Simulation summary

- Te6O11Cl2 in Cmcm: r2SCAN+rVV10 net spin moment 0.00 μB per atom
- MnSiB in P2_1/m: r2SCAN elastic shear modulus 160 GPa, Young modulus 382 GPa